DFT results

compound; symmetry; functional; remark; hole effective mass m_h* harmonically averaged over directions [m_0]
Sn2Pb2TeS2Se; Cm, No. 8; HSE06; doubtful; 0.114
VAlSr2O6; Fm-3m, No. 225; AM05; -; 1.071
AuMgCsSe2; Cmme, No. 67; AM05; doubtful; 0.533
Zn3CaO4; R-3m, No. 166; PBEsol; doubtful; 0.868